* Na2CeUSe4 [P2/m, No. 10]: r2SCAN+rVV10 Bader volume averaged over Na sites 9.7 Å3, Bader volume averaged over Ce sites 21.2 Å3, Bader volume averaged over U sites 22.6 Å3, Bader volume averaged over Se sites 38.3 Å3
* CaTiIr2Ga [I-4m2, No. 119]: r2SCAN Bader volume averaged over Ca sites 13.2 Å3, Bader volume averaged over Ti sites 10.6 Å3, Bader volume averaged over Ir sites 27.2 Å3, Bader volume averaged over Ga sites 14.7 Å3
* Ca3Ac2Sb3O14 [C2/m]: r2SCAN Bader volume averaged over Ca sites 11.9 Å3, Bader volume averaged over Ac sites 20.8 Å3, Bader volume averaged over Sb sites 9.2 Å3, Bader volume averaged over O sites 14.6 Å3
* RbTlMgCl6 [P312]: r2SCAN+rVV10 Bader volume averaged over Rb sites 28.8 Å3, Bader volume averaged over Tl sites 17.6 Å3, Bader volume averaged over Mg sites 5.5 Å3, Bader volume averaged over Cl sites 33.4 Å3
* CsAlP2TeS6 [C2, No. 5]: r2SCAN+rVV10 Bader volume averaged over Cs sites 38.9 Å3, Bader volume averaged over Al sites 4.8 Å3, Bader volume averaged over P sites 12.3 Å3, Bader volume averaged over Te sites 33.6 Å3, Bader volume averaged over S sites 31.7 Å3
* SrLa2Ga6 [P6/mmm]: r2SCAN Bader volume averaged over Sr sites 19.8 Å3, Bader volume averaged over La sites 24.8 Å3, Bader volume averaged over Ga sites 25.0 Å3
* BaPt2Sn [Pnma, No. 62]: r2SCAN Bader volume averaged over Ba sites 25.9 Å3, Bader volume averaged over Pt sites 27.2 Å3, Bader volume averaged over Sn sites 19.9 Å3
* NbFePt14 [P4/mmm, No. 123]: r2SCAN Bader volume averaged over Nb sites 11.1 Å3, Bader volume averaged over Fe sites 9.4 Å3, Bader volume averaged over Pt sites 15.9 Å3